Computed values

Q: What does HSEsol give for Sr$_{2}$Ca$_{4}$SnGeO$_{2}$ (Cmmm, No. 65) (remark: doubtful: it includes the strain energy of another functional's geometry)?
A: The energy of mixing from Sr6SnGeO2 and Ca6SnGeO2 in the P4/mmm structure is 21.65 meV/atom.